Li4MnSi2O7 [Cc] by HSE06 -> largest local moment 4.04 Bohr magnetons, saturation magnetisation μ_0M_s 0.40 T, lowest energy among non-FM spin configurations, referenced to FM -1 meV per magnetic atom
Sr₂Gd₂O₅ [#12] by r2SCAN -> largest local moment 6.84 Bohr magnetons, saturation magnetisation μ_0M_s 0.00 T, lowest energy among non-FM spin configurations, referenced to FM -4 meV per magnetic atom
Co₃Ga₄ [#166] by r2SCAN -> largest local moment 0.70 Bohr magnetons, saturation magnetisation μ_0M_s 0.00 T, absolute value of the spin polarization at EF 0.00 %, lowest energy among non-FM spin configurations, referenced to FM -6 meV per magnetic atom
TiTaCr [#5] by r2SCAN -> largest local moment 2.63 Bohr magnetons, saturation magnetisation μ_0M_s 0.01 T, absolute value of the spin polarization at EF 5 %
Rh₃V₂O₁₀ [#113] by r²SCAN+rVV10 (remark: the magnetic order is undecided) -> largest local moment 0.24 Bohr magnetons, saturation magnetisation μ_0M_s 0.07 T, absolute value of the spin polarization at EF 9 %
RuV2O5 [Pmn21] by r²SCAN+U (remark: the magnetic order is undecided) -> largest local moment 1.23 Bohr magnetons, saturation magnetisation μ_0M_s 0.18 T, absolute value of the spin polarization at EF 68 %, lowest energy among non-FM spin configurations, referenced to FM -1 meV per magnetic atom
TiW₂O₇ [#44] by r²SCAN+U+rVV10 -> largest local moment 0.64 Bohr magnetons, saturation magnetisation μ_0M_s 0.17 T, absolute value of the spin polarization at EF 74 %, lowest energy among non-FM spin configurations, referenced to FM 9 meV per magnetic atom
NiN2O2F4 [P21/c] by r²SCAN+rVV10 -> largest local moment 1.67 Bohr magnetons, saturation magnetisation μ_0M_s 0.00 T, lowest energy among non-FM spin configurations, referenced to FM -72 meV per magnetic atom
HfTiSe3 [P-31c] by r²SCAN+rVV10 -> largest local moment 1.00 Bohr magnetons, saturation magnetisation μ_0M_s 0.00 T, absolute value of the spin polarization at EF 0.00 %, lowest energy among non-FM spin configurations, referenced to FM -24 meV per magnetic atom
ScVAsSe₂ [#11] by r²SCAN+rVV10 -> largest local moment 2.36 Bohr magnetons, saturation magnetisation μ_0M_s 0.00 T, absolute value of the spin polarization at EF 0.00 %, lowest energy among non-FM spin configurations, referenced to FM -93 meV per magnetic atom
MgCoC [#131] by r2SCAN -> largest local moment 1.23 Bohr magnetons, saturation magnetisation μ_0M_s 0.00 T, absolute value of the spin polarization at EF 0.00 %, lowest energy among non-FM spin configurations, referenced to FM -156 meV per magnetic atom
Ni₂Cr₂Se₅ [#139] by r²SCAN+rVV10 -> largest local moment 2.98 Bohr magnetons, saturation magnetisation μ_0M_s 0.28 T, absolute value of the spin polarization at EF 39 %, lowest energy among non-FM spin configurations, referenced to FM -5 meV per magnetic atom
BiRu₂O₇ [#24] by r2SCAN -> largest local moment 1.12 Bohr magnetons, saturation magnetisation μ_0M_s 0.00 T, absolute value of the spin polarization at EF 0.00 %, lowest energy among non-FM spin configurations, referenced to FM -63 meV per magnetic atom
Ni₃MoO₆ [#148] by r²SCAN+U -> largest local moment 1.67 Bohr magnetons, saturation magnetisation μ_0M_s 0.00 T, lowest energy among non-FM spin configurations, referenced to FM -6 meV per magnetic atom
Cs2KCr3H12 [R-3m] by r2SCAN -> largest local moment 2.15 Bohr magnetons, saturation magnetisation μ_0M_s 0.00 T, lowest energy among non-FM spin configurations, referenced to FM -85 meV per magnetic atom
IrTa2O7 [P4/mbm] by r²SCAN+rVV10 -> largest local moment 0.20 Bohr magnetons, saturation magnetisation μ_0M_s 0.04 T, absolute value of the spin polarization at EF 38 %, lowest energy among non-FM spin configurations, referenced to FM 16 meV per magnetic atom
NbMn₂ [#139] by r²SCAN+rVV10 -> largest local moment 3.48 Bohr magnetons, saturation magnetisation μ_0M_s 0.00 T, absolute value of the spin polarization at EF 0.00 %, lowest energy among non-FM spin configurations, referenced to FM -114.2 meV per magnetic atom
FeGa₃O₆ [#187] by PBE0 -> largest local moment 3.74 Bohr magnetons, lowest energy among non-FM spin configurations, referenced to FM -292 meV per magnetic atom
CoRu2 [P-3m1] by r2SCAN (remark: the magnetic order is undecided) -> largest local moment 2.00 Bohr magnetons, saturation magnetisation μ_0M_s 0.55 T, absolute value of the spin polarization at EF 34 %, lowest energy among non-FM spin configurations, referenced to FM 0.0 meV per magnetic atom
NiTaO₄ [#109] by HSE06 -> largest local moment 1.01 Bohr magnetons, saturation magnetisation μ_0M_s 0.18 T, lowest energy among non-FM spin configurations, referenced to FM 13 meV per magnetic atom
SrLaFeTiSiN₃ [#129] by r2SCAN (remark: the magnetic order is undecided) -> largest local moment 2.24 Bohr magnetons, saturation magnetisation μ_0M_s 0.19 T, absolute value of the spin polarization at EF 50 %, lowest energy among non-FM spin configurations, referenced to FM 0.0 meV per magnetic atom
YFe₅ [#107] by r2SCAN -> largest local moment 2.88 Bohr magnetons, saturation magnetisation μ_0M_s 1.64 T, absolute value of the spin polarization at EF 46 %, lowest energy among non-FM spin configurations, referenced to FM 27 meV per magnetic atom
NiIr₂O₅ [#36] by r²SCAN+U -> largest local moment 1.64 Bohr magnetons, saturation magnetisation μ_0M_s 0.00 T, absolute value of the spin polarization at EF 0.00 %, lowest energy among non-FM spin configurations, referenced to FM -59 meV per magnetic atom
Fe₃GaC [#166] by r2SCAN -> largest local moment 2.29 Bohr magnetons, saturation magnetisation μ_0M_s 0.00 T, absolute value of the spin polarization at EF 0.00 %, lowest energy among non-FM spin configurations, referenced to FM -117 meV per magnetic atom
Ni2Mo3N6 [P63/mcm] by r2SCAN -> largest local moment 1.25 Bohr magnetons, saturation magnetisation μ_0M_s 0.00 T, absolute value of the spin polarization at EF 0.00 %, lowest energy among non-FM spin configurations, referenced to FM -105 meV per magnetic atom
wurtzite CoO by r²SCAN+U -> largest local moment 2.46 Bohr magnetons, saturation magnetisation μ_0M_s 0.00 T, lowest energy among non-FM spin configurations, referenced to FM -56 meV per magnetic atom; vs measured: CoO (rock salt, Fm-3m): ordered moment = 3.7 μB (for Co)
YNiCoO4 [P-1] by r²SCAN+U -> largest local moment 2.98 Bohr magnetons, saturation magnetisation μ_0M_s 0.15 T
Cu₃ZnO₄ [#2] by r2SCAN -> largest local moment 0.59 Bohr magnetons, saturation magnetisation μ_0M_s 0.00 T, lowest energy among non-FM spin configurations, referenced to FM -44 meV per magnetic atom
Mn₃FeSi₄ [#146] by r2SCAN -> largest local moment 2.11 Bohr magnetons, saturation magnetisation μ_0M_s 0.91 T, absolute value of the spin polarization at EF 53 %, lowest energy among non-FM spin configurations, referenced to FM 60 meV per magnetic atom
GaCrMoTe4 [Cm] by r²SCAN+rVV10 (remark: the magnetic order is undecided) -> largest local moment 3.49 Bohr magnetons, saturation magnetisation μ_0M_s 0.19 T, absolute value of the spin polarization at EF 83 %, lowest energy among non-FM spin configurations, referenced to FM -12 meV per magnetic atom
FeCoRhSbAs4 [Pc] by r²SCAN+rVV10 -> largest local moment 2.42 Bohr magnetons, saturation magnetisation μ_0M_s 0.00 T, absolute value of the spin polarization at EF 0.00 %, lowest energy among non-FM spin configurations, referenced to FM -39 meV per magnetic atom
Nb₂SeS₂ [#63] by r²SCAN+rVV10 -> largest local moment 0.88 Bohr magnetons, saturation magnetisation μ_0M_s 0.00 T, absolute value of the spin polarization at EF 0.00 %, lowest energy among non-FM spin configurations, referenced to FM -75 meV per magnetic atom